When Ir(cyclo[CCH2CH2CHCHCH2CH2CH])Cp adsorbed on Ir(211) is calculated with rev-vdW-DF2, the total net Bader charge summed over the adsorbate atoms is -0.20 e, the work function change upon adsorption at one adsorbate per 1.82 nm² is -1.07 eV and the highest harmonic vibrational frequency of the adsorbate is 3103 cm^-1. When (CH3)3CNH adsorbed on Mo(110) is calculated with rev-vdW-DF2, the total net Bader charge summed over the adsorbate atoms is -0.55 e, the work function change upon adsorption at one adsorbate per 1.12 nm² is -0.74 eV and the highest harmonic vibrational frequency of the adsorbate is 3239 cm^-1. We ran r2SCAN+rVV10 on BCl$_3$ adsorbed on the clean, buckled-dimer Ge(100)-p(2×2) surface (non-dissociative adsorption, θ = 0.78 nm⁻²) (remark: partly dissociated, with a bond stretched by over 18%; at best metastable, as a reacted form is lower in r2SCAN+rVV10) and found that its q$_{ads}$ (Bader, net) is -0.62 e and its ΔE$_{vac}$ on adsorption is 0.54 eV. When WCl$_5$/m-HfO$_2$($\bar{1}$11), hydroxylated (terminal OH: 2.3 nm⁻², bridging OH: 2.3 nm⁻², H$_2$O: 2.3 nm⁻²) (non-dissociative adsorption, θ = 0.76 nm⁻²) is calculated with r2SCAN+rVV10 (remark: a bond of the surface opens), the q$_{ads}$ (Bader, net) is -0.50 e, the ΔE$_{vac}$ on adsorption is 1.10 eV and the adsorbate magnetic moment, Hirshfeld spin analysis, magnitude is 1.02 μ_B. When C2H6 adsorbed on bare Ru(0001) (coverage 0.99 per nm², intact) is calculated with r2SCAN+rVV10, the q$_{ads}$ (Bader, net) is 0.00 e and the adsorbate-induced work-function shift, Δφ is -0.55 eV. We ran rev-vdW-DF2 on CH$_3$CH$_2$CH$_2$ on Mo/N-terminated β-Mo$_2$N(001) and found that its total net Bader charge summed over the adsorbate atoms is -0.40 e, its work function change upon adsorption at one adsorbate per 1.08 nm² is -0.18 eV and its highest harmonic vibrational frequency of the adsorbate is 3008 cm^-1. We ran r2SCAN+rVV10 on benzaldehyde adsorbed on diamond(100)-(2×1), with one H on each dimer atom (non-dissociative adsorption, θ = 0.99 nm⁻²) and found that its q$_{ads}$ (Bader, net) is -0.01 e and its ΔE$_{vac}$ on adsorption is -0.10 eV. When Si$_3$H$_8$ adsorbed on Si-terminated TaSi$_2$(10$\bar{1}$2) precovered with 6.5 I per nm² (periodic surface cell of 1.53 square nanometres) is calculated with rev-vdW-DF2 (remark: the surface itself rearranges; an adsorbed state may be short-lived; it may split as it lands; the search may have missed a lower arrangement of the layer), the total net Bader charge summed over the adsorbate atoms is -0.02 e, the ΔWF on adsorption is -0.04 eV and the highest harmonic vibrational frequency of the adsorbate is 2155 cm^-1.